optB88-vdW//r2SCAN+rVV10 predicts that WOCl4 adsorbed on a full inhibitor layer of butanethiol (bound by BuSH → C4H9* + S* + ½ H2; 2.7 per nm²), less one molecule per cell, on bare W(110) (1.48 nm² cell) (remark: not checked against measurements) has an adsorption energy of the intact molecule, negative when bound of -3.57 eV.

ωB97M-V//r2SCAN+rVV10 predicts that PH3 adsorbed on amorphous HfO₂ with 6.7 OH/nm² (1.19 nm² cell) (remark: not checked against measurements; one patch of a glass that a learned potential made) has an adsorption energy of the intact molecule, negative when bound of -0.61 eV.

rev-vdW-DF2//r2SCAN+rVV10 predicts that (1-ethyl-1,4-cyclohexadiene)(ethylbenzene)ruthenium adsorbed on a full inhibitor layer of trimethoxy(propyl)silane (bound by Si(nPr)(OMe)3 → SiC6H15O3* + ½ H2; 1.9 per nm²), less one molecule per cell, on bare Ru(0001) surface (1.57 nm² cell) (remark: not checked against measurements) has an adsorption energy of the intact molecule, negative when bound of -1.44 eV.

rev-vdW-DF2//r2SCAN+rVV10 gives tricarbonyl(1,3-cyclohexadiene)ruthenium adsorbed on a full inhibitor layer of butylphosphonic acid (bound by BuPO3H2 + OH* → PC4H10O3* + H2O; 0.7 per nm²) on methylated amorphous SiO2 (a model of SiOCH), with 2.8 Si-CH3 and 1.4 OH per nm² (1.45 nm² cell) (remark: not checked against measurements; one patch of a glass that a learned potential made; the slab may have a lower form) an adsorption energy of the intact molecule, negative when bound of -0.60 eV.

optB88-vdW//r2SCAN+rVV10 gives (tert-butyl)phosphine adsorbed on amorphous Si₃N₄ film surface with NH₂ and NH site densities of 4.3 and 4.3 nm⁻², respectively (1.16 nm² cell) (remark: not checked against measurements; one patch of a glass that a learned potential made; the slab has a lower form) an adsorption energy of the intact molecule, negative when bound of -0.63 eV.

HSE06-D3(BJ)//r2SCAN+rVV10 predicts that HfCl4 adsorbed on a full inhibitor layer of acetic acid (bound by AcOH + OH* → C2H3O2* + H2O; 3.9 per nm²) on amorphous Ta₂O₅ with 4.7 OH/nm² (1.27 nm² cell) (remark: not checked against measurements; one patch of a glass that a learned potential made; the slab has a lower form) has an adsorption energy of the intact molecule, negative when bound of -1.96 eV.

HSE06-D3(BJ)//r2SCAN+rVV10 gives tricarbonyl(trimethylenemethane)ruthenium adsorbed on a full inhibitor layer of (dimethylamino)trimethylsilane (bound by SiMe3(NMe2) + H* → SiC3H9* + C2H7N; 2.7 per nm²) on amorphous Al₂O₃ with 7.2 OH/nm² (1.11 nm² cell) (remark: not checked against measurements; one patch of a glass that a learned potential made; the slab has a lower form) an adsorption energy of the intact molecule, negative when bound of -0.70 eV.

r2SCAN+rVV10 gives MoO2Cl2 adsorbed on a full inhibitor layer of diethyl sulfide (bound by Et2S → C2H5S* + C2H5*; 2.6 per nm²), less one molecule per cell, on bare Mo(110) surface (1.54 nm² cell) (remark: not checked against measurements; the reference layer relaxed to a lower form) an adsorption energy of the intact molecule, negative when bound of -4.45 eV.

r2SCAN+rVV10 predicts that RuO4 adsorbed on a full inhibitor layer of ethanethiol (bound by EtSH → C2H5S* + ½ H2; 5.0 per nm²) on bare (100) face of TiN (1.78 nm² cell) (remark: not checked against measurements; the adsorbed precursor is ionized, so this holds only at about one per cell) has an adsorption energy of the intact molecule, negative when bound of -0.72 eV.

optB88-vdW//r2SCAN+rVV10 gives bis(ethylcyclopentadienyl)ruthenium adsorbed on a full inhibitor layer of trichloro(propyl)silane (bound by Si(nPr)Cl3 → SiC3H7Cl2* + Cl*; 2.0 per nm²), less one molecule per cell, on bare Cu(111) (1.48 nm² cell) (remark: not checked against measurements) an adsorption energy of the intact molecule, negative when bound of -1.39 eV.

r2SCAN+rVV10 gives tricarbonyl(trimethylenemethane)ruthenium adsorbed on a full inhibitor layer of ethanol (bound by EtOH + OH* → C2H5O* + H2O; 4.1 per nm²) on amorphous TiO2 with 4.1 OH per nm² (1.46 nm² cell) (remark: not checked against measurements; one patch of a glass that a learned potential made) an adsorption energy of the intact molecule, negative when bound of -0.70 eV.

rev-vdW-DF2//r2SCAN+rVV10 gives (dimethylamino)trimethylsilane adsorbed on cobalt (0001) with 100% of its fcc hollows filled by adsorbed H (0.84 nm² cell) (remark: not checked against measurements) an adsorption energy of the intact molecule, negative when bound of -0.58 eV.

HSE06-D3(BJ)//r2SCAN+rVV10 predicts that (cyclopentadienyl)tris(dimethylamido)hafnium adsorbed on amorphous Si₂N₂O (1.7 NH₂/nm², 3.4 OH/nm², 3.4 NH/nm²) (1.18 nm² cell) (remark: not checked against measurements; one patch of a glass that a learned potential made; the slab has a lower form) has an adsorption energy of the intact molecule, negative when bound of -1.06 eV.